Q: What does MGGAC give for IrCu5 (space group R32)?
A: The density of states within about 0.2 eV of the Fermi energy is 0.418 states/eV per atom.

Task: estimate the DFT-r2SCAN result for NiGe2 (space group C2/m) (+1.5% uniaxial strain along [100]).
Answer: density of states within about 0.2 eV of the Fermi energy 0.319 states/eV per atom, strain energy 1.409 meV per atom and stress along the uniaxial loading direction (positive for tension) 2.093 GPa